formula	space group	system	functional	remark	result
Sb3ScSe2S2Te2	Cm	-	rVV10	without LO-TO splitting	highest Γ-point phonon frequency 243 cm-1
trigonal C4Si2Ta3Ti3	P3m1	-	PET-OMAD-S (machine-learned potential)	-	bulk modulus 204 GPa
cubic AsNaSr	F-43m	-	PET-MAD-S 1.6 (machine-learned potential)	without LO-TO splitting	highest Γ-point phonon frequency 161 cm-1
orthorhombic Pb4SSeTe2	Pmm2	-	hybrid DFT (HSE06)	-	calculated bandgap 0.80 eV
orthorhombic AuCo2Fe2Ti	Imm2	(001) in-plane biaxial strain of +2%	CHGNet 0.3.0 (machine-learned potential)	without LO-TO splitting	highest Γ-point phonon frequency 257 cm-1
CsMg2Cd2P3	R-3m	-	DFT (r2SCAN)	without LO-TO splitting	highest Γ-point phonon frequency 384 cm-1
trigonal NbReSSe3	P3m1	-	r2SCAN+D3(BJ)+SOC	-	net magnetization 0.09 μB/atom
cubic FeIr7	Fm-3m	under an applied pressure of 10 GPa	DFT (LDA)	not the ground state	highest spin moment of any atom 0.000 Bohr magnetons; spin polarisation in the vicinity of the Fermi level 22.27 %
BaAg2SnS2Se2	C2	-2% biaxial strain in the (001) plane	DFT (r2SCAN)	-	minimum optical phonon frequency ω_min at the Γ point (imaginary modes negative) 40.62 cm-1
SnHfO3	R3m	started as R3m	hybrid DFT (HSE06)	doubtful: it includes the strain energy of another functional's geometry	formation energy -2.54 eV/atom
tetragonal AuPdSn	I4mm	-	AM05	-	formation energy -0.33 eV/atom
monoclinic Ge2S3Se	Pm	(100) in-plane biaxial strain of -1%	DFT (LDA)	-	strain energy per atom 2.348 meV per atom; average of the two in-plane principal stresses (tension taken as positive) -1.956 GPa